Calculated properties

HfO2, recoiling O atom, monoclinic baddeleyite structure, axes a < b < c, β = 99°, bonded to 3 Hf, 192-atom cell at 0 K, kicked about 3° off [010], 40° from pointing at a bonded neighbour, on a line that passes 1.2 Å from the O atom 2.5 Å ahead, one trajectory after a recoil of 22.6 eV by r2SCAN molecular dynamics => number of vacant Hf sites left 0.00, number of vacant O sites left 1, number of atoms left out of place (interstitial, shifted or on another element's site) 2, number of atoms that took a like atom's site 1, final distance of the struck atom from its site 3.8 Å
α-cristobalite SiO2(101) with 4.9 single silanols per nm², band of the O-H stretch of weakly hydrogen-bonded OH bonded to Si (2 modes per cell) at the reacting site before the step O-HfCl3* + N2H4 → O-HfCl2(NHNH2)* + HCl (earlier: HfCl4 binds at O-H and loses Cl as HCl), 1.6 nm² cell by rev-vdW-DF2 (remark: not checked against measurements) => infrared intensity (per cell, field normal to the surface) 77 km/mol
an O vacancy near the interface of amorphous SiO2 on β-Ga2O3(-201), 1.0 Å into the β-Ga2O3 from interface 1 by HSE06 (remark: one site in one model; shallow levels aren't counted) => stable charge with the Fermi level at the VBM of β-Ga2O3 2 e
interstitial Fe in fluorinated silica glass (SiOF) containing 7% F, charge +2, Fermi level at mid-gap, mean over cells' lowest sites by HSE06 on r2SCAN geometries (remark: not checked against measurements; the glass is a bond-switching model) => solution energy (against a free Fe atom) -1.12 eV